Calculated properties

DFT (r2SCAN) run on AuCa2O2Cl (R-3m, no. 166) (remark: doubtful) finished: hole eff. mass (directional harmonic avg.) = 7.491 m₀
DFT (PBEsol) run on ReLi3O4 (Imm2, no. 44) (remark: doubtful) finished: hole eff. mass (directional harmonic avg.) = 0.757 m₀
GAM run on RhCs3Cl6 (R-3, no. 148) (remark: doubtful) finished: hole eff. mass (directional harmonic avg.) = 6.468 m₀
DFT (PBEsol) run on Zn2Cd3MgS6 (P3m1, no. 156), under biaxial strain of -3% in the (11-20) plane finished: hole eff. mass (directional harmonic avg.) = 0.504 m₀, E_strained − E_unstrained = 11.73 meV/atom, average in-plane normal stress (+ tensile, − compressive) = -2.525 GPa
AM05+U run on Zn2GeSn3O6 (Cm, no. 8) finished: hole eff. mass (directional harmonic avg.) = 1.740 m₀
r²SCAN-L run on InAl5P2As4 (Cm) finished: hole eff. mass (directional harmonic avg.) = 0.305 m₀
BEEF-vdW run on monoclinic silver carbonate, -1.5% axial strain in the [100] direction (remark: doubtful) finished: hole eff. mass (directional harmonic avg.) = 1.266 m₀
DFT (r2SCAN) run on Mo2AgLuO8 (P-3m1, no. 164), under 20 GPa finished: hole eff. mass (directional harmonic avg.) = 2.645 m₀
r²SCAN+D3(BJ) run on C6H6BFO2 (P2_1/c, no. 14), (010) biaxial strain, ε∥ = +2%, ε⊥ = 0 (remark: doubtful) finished: hole eff. mass (directional harmonic avg.) = 3.881 m₀
DFT (PBEsol) run on Al2Sc2YN5 (C2/m, no. 12) finished: hole eff. mass (directional harmonic avg.) = 0.459 m₀
GLLB-SC run on GeSiO4 (Fdd2, no. 43), +3% [001] uniaxial strain, lateral dimensions fixed finished: hole eff. mass (directional harmonic avg.) = 2.751 m₀
r²SCAN+D3(BJ) run on C4H4I2ZnN2 (C2/c, no. 15), cell parameters taken from C4H4I2HgN2 finished: hole eff. mass (directional harmonic avg.) = 0.836 m₀
DFT (PBEsol) run on chalcopyrite zinc silicon phosphide (I-42d, no. 122) finished: hole eff. mass (directional harmonic avg.) = 0.269 m₀; vs observed: hole mass 0.4 m_e
r²SCAN+rVV10 run on SnPb4Se3Te2 (R-3m, no. 166) (remark: doubtful) finished: hole eff. mass (directional harmonic avg.) = 0.103 m₀
DFT (PBEsol) run on GaNbO4 (C2/m), -0.75% uniaxial strain along [100] (remark: doubtful) finished: hole eff. mass (directional harmonic avg.) = 2.347 m₀
rSCAN run on Hg2Cd2S3Se (Pm, no. 6) (remark: doubtful) finished: hole eff. mass (directional harmonic avg.) = 0.138 m₀